First-principles data

## MgZnO2 [P4/mmm], -0.8% uniaxial strain along [110]
PBE results
cell length a: 3.032 Å
c: 4.301 Å
crystal density: 5.110 g cm⁻³
average nearest-neighbour interatomic distance: 2.133 Å
min. Zn–1NN distance: 2.133 Å
largest Zn–ligand distance in the first coordination shell: 2.156 Å

## InGa3Al2N6 [P3m1, no. 156]
PBEsol results
cell length a: 3.210 Å
c: 15.74 Å
crystal density: 5.461 g cm⁻³
average nearest-neighbour interatomic distance: 1.937 Å
min. N–1NN distance: 1.871 Å
largest N–ligand distance in the first coordination shell: 2.173 Å

## SrMn2F8 [I422, no. 97]
PBE+U results
cell length a: 5.485 Å
c: 11.46 Å

## Ru3IrO8 [C2/m], -0.75% biaxial strain in the (001) plane
r2SCAN results
cell length a: 8.904 Å
b: 6.220 Å
c: 4.535 Å
crystal density: 8.244 g cm⁻³
average nearest-neighbour interatomic distance: 1.943 Å
min. Ru–1NN distance: 1.937 Å

## MoReS3Se [Pmm2, no. 25]
PBE+D3(BJ) results
cell length a: 3.140 Å
b: 12.23 Å
c: 5.500 Å
crystal density: 7.191 g cm⁻³
average nearest-neighbour interatomic distance: 2.413 Å
min. Se–1NN distance: 2.532 Å

## ordered Ge0.1Si0.9 [Imm2, no. 44]
PBEsol results
cell length a: 3.863 Å
b: 19.28 Å
c: 5.450 Å
crystal density: 2.662 g cm⁻³
average nearest-neighbour interatomic distance: 2.355 Å
min. Ge–1NN distance: 2.386 Å

## CaMn2Si2O8 [P1, no. 1]
PBE+U results
cell length a: 5.020 Å
b: 5.064 Å
c: 7.670 Å

## zinc blende gallium(III) antimonide
PBEsol results
cell length a: 6.111 Å
crystal density: 5.572 g cm⁻³
average nearest-neighbour interatomic distance: 2.646 Å
experimental value: a = 6.095 Å (298 K), density 5.61 g/cm³ (300 K)